Crystal & Symmetry & Case & Theory & Remark & Result \\
\hline
an extra In atom in amorphous W64B20N16 & - & relaxed from the largest voids, mean over sites & PBEsol on r2SCAN geometries & not checked against measurements; a learned potential made the glass & dissolution energy relative to bulk In 2.18 eV \\
reaction Hf(CH3O)(MeCp)2(CH3)* + H* → Hf(MeCp)2(CH3)* + CH3OH* on Si-terminated HfSi(210) (axes b < c < a) & - & - & optB88-vdW//rev-vdW-DF2 & the same calculation in rev-vdW-DF2 missed its lab check & reaction barrier referenced to the separately adsorbed reactants 1.78 eV \\
wurtzite AlN & P63mc & Be on Al's site next to Mg on Al's site, charge -1, spin 1/2, about Cs symmetry, nucleus: Al with 4 N at 1.87 to 1.92 Å, 2.79 Å from the atom with the most spin & HSE06 hybrid DFT & the isotropic part lacks core polarization & a$_{iso}$(²⁷Al) 2.92 MHz; axial part b of the aluminum-27 hyperfine interaction (A∥ = A$_{iso}$ + 2b) 0.36 MHz \\
solid C6H20N4Si (SMILES CN(C)N[Si](C)(C)NN(C)C) & - & molecular crystal, space group P-1, 2 formula units per primitive cell & r2SCAN+rVV10//rev-vdW-DF2 & the same calculation in rev-vdW-DF2 missed its lab check on differences between like compounds; melting and decomposition are ignored & log10 vapour pressure (Pa) at -25 °C -1.4; log10 vapour pressure (Pa) at 25 °C 1.8 \\
reaction Ir(EtCp)(cod)* + O* → Ir(cod)* + cyclo[C(CH2CH3)(O)CHCHCHCH]* on Ir(100) & - & cod: 1,5-cyclooctadiene & harmonic transition-state theory on r2SCAN+rVV10//rev-vdW-DF2 & the same calculation in rev-vdW-DF2 missed its lab check on barriers; the path may rise further; only an estimate, as no saddle converged & 200 °C forward rate constant per site at unit coverages, log10(k/s⁻¹) 8.7; 300 °C forward rate constant per site at unit coverages, log10(k/s⁻¹) 9.4; 400 °C forward rate constant per site at unit coverages, log10(k/s⁻¹) 9.9; log10 k$_{b}$ (s⁻¹ per site, unit coverages) at 300 °C -20.7 \\
conversion of [Zn(H$_{2}$O)$_{6}$]²⁺ to dissolved [Zn(C$_{2}$H$_{6}$O$_{7}$P$_{2}$)(H$_{2}$O)$_{4}$] in water with uptake of one C$_{2}$H$_{6}$O$_{7}$P$_{2}$²⁻ and loss of 2 H$_{2}$O & - & ligand, in any protonation state: 1-hydroxyethane-1,1-diphosphonate & ωB97M-V/SMD//B3LYP-D4 with no outer waters & this method missed its lab check; the method's mean absolute error on like measurements is 9.3 log units & lg K for complex formation at 25 °C 14.2; standard molar Gibbs energy of reaction at 25 °C -81.2 kJ/mol \\
α-cristobalite SiO2(101) with 4.9 single silanols per nm² & - & reaction O-Fe(iPr-amd)* + NH3 → O-Fe(NH2)* + HiPr-amd (co-reactant's ligand exchange; following O-H* + Fe(iPr-amd)2 → O-Fe(iPr-amd)* + HiPr-amd; the grafted Fe is bonded to one O and one OH of the surface; iPr-amd = N,N'-diisopropylacetamidinato), 1.63 nm² cell & r2SCAN+rVV10 & this method missed its lab check on barriers & activation energy with respect to the adsorbed reactant 0.83 eV; apparent activation energy (TS relative to the separated reactants) -0.11 eV; reverse barrier from the adsorbed products 0.22 eV; overall activation energy, largest rise from any state to a later one, with desorption included 2.01 eV \\
a-InZnO (In:Zn = 1:5) & - & O atom (bonded to 3 In and 1 Zn; 3.26 Å from the defect) at an O vacancy holding one H (charge +1; as H on metal; the missing O was bonded to 1 In and 3 Zn; nearest metals In at 2.0 Å, Zn at 2.1 Å, Zn at 2.3 Å, Zn at 3.1 Å and Zn at 3.2 Å) & HSE06 on r2SCAN geometries & such values missed their lab check; a learned potential made the glass & ¹⁷O quadrupolar coupling constant C_Q 1.98 MHz \\
reaction Hf(cyclo[CCHCHCHCH])CpCl2* → HfCpCl2* + cyclo[CCHCHCHCH]* on Hf/N-terminated HfN(100) & - & - & r2SCAN+rVV10//rev-vdW-DF2 & this method puts whole depositions too far uphill & surface reaction energy ΔE, each adsorbate in its own cell 0.52 eV \\
HfZrO4 & Pc & W on Hf's site next to interstitial H, net spin 1 μB at charge +2 and 2 μB at charge +1, in a metastable form at charge +2 & HSE06 hybrid DFT & the pair isn't bound at some charges; the host also self-traps holes; from an extrapolated curve; such barriers missed their lab check, and real ones can be far lower & classical thermal barrier for hole capture from the 1D configuration-coordinate model, starting charge state +1 1.36 eV \\
hydroxylated monoclinic HfO$_{2}$(001) (bridging OH density 7.6 nm⁻²) & - & band of the antisymmetric Mo-O stretch of O bonded to two Hf and Mo (mixed with the symmetric Hf-O stretch of O bonded to two Hf and Mo; the lower in wavenumber of 2 such; one mode per cell) at the reacting site after the step O-H* + O-MoO2Cl* → (O)2MoO2* + HCl (earlier: MoO2Cl2 binds at O-H and loses Cl as HCl), 1.1 nm² cell & r2SCAN+rVV10 & the product may have lower forms; less sure, as it couples to atoms that were held & relative contribution of the named vibration to the band 48 % \\
Mg1 O1 & - & Zn substituting for Mg (ZnMg), charge +1, spin 1/2, about D2h symmetry, nucleus: Mg with 6 O at 2.06 to 2.23 Å, 2.23 Å from the atom with the most spin, mean of 2 alike & r2SCAN on HSE06 geometries & the isotropic part lacks core polarization & ²⁵Mg isotropic hyperfine coupling constant 1.00 MHz; b(²⁵Mg) = (A∥ − a)/2 -0.24 MHz \\
reaction NiCp2* → Ni(Cp)* + (Cp)* on Al-terminated Ni2Al3(10-11) & - & - & harmonic transition-state theory on r2SCAN+rVV10//rev-vdW-DF2 & the same calculation in rev-vdW-DF2 missed its lab check on barriers; may include the slab's own magnetism; DFT didn't follow the whole path; the saddle is mainly another motion than the bond's breaking & log10(k$_{f}$/s⁻¹) at 200 °C 3.4; log10(k$_{f}$/s⁻¹) at 300 °C 5.1; log10(k$_{f}$/s⁻¹) at 400 °C 6.3; log10 k$_{b}$ (s⁻¹ per site, unit coverages) at 300 °C -23.8; log₁₀ of the surface reaction probability per collision from the gas phase at 300 °C -0.1 \\
gaseous In(OiPr)2 & - & name: diisopropoxoindium & binary-encounter-Bethe (BEB) theory on G0W0 levels//ωB97X-D3(BJ) & not checked against measurements & electron-impact ionisation rate coefficient for Maxwellian electrons at kT = 2 eV 6.9e-16 m³/s; electron-impact ionisation rate coefficient for Maxwellian electrons at kT = 3 eV 5.2e-15 m³/s; electron-impact ionisation rate coefficient for Maxwellian electrons at kT = 5 eV 3.3e-14 m³/s; electron-impact ionisation rate coefficient for Maxwellian electrons at kT = 10 eV 1.7e-13 m³/s \\
amorphous In-Ga oxide (In:Ga = 2:1) & - & O atom (of a hydroxyl; neighbours In at 2.24 Å (which has 3 O), In at 2.29 Å (5 O), In at 2.33 Å (7 O); H at 0.994 Å; 0.99 Å from the defect) at interstitial H (charge -1; as a hydroxyl; nearest metals In at 2.6 Å, In at 2.6 Å, In at 2.6 Å, Ga at 2.8 Å and In at 2.9 Å) & r2SCAN meta-GGA & such values missed their lab check; a learned potential made the glass; it may ionize in a larger cell; metals trap two of the electrons, and in HSE06 such forms are almost never as stable as charge +1 & ¹⁷O quadrupolar coupling constant C_Q -4.53 MHz; EFG tensor asymmetry 0.10 \\
α-AlF3(01-12) at its sixfold site & - & ligand transfer F* + HCOOH → HCOO* + HF, which hands HCOO to a top Al atom (originally bonded to 6 F), 1.92 nm² cell & r2SCAN+rVV10 & - & oxygen-aluminum distance in the product between the atoms that were meant to bond 3.29 Å \\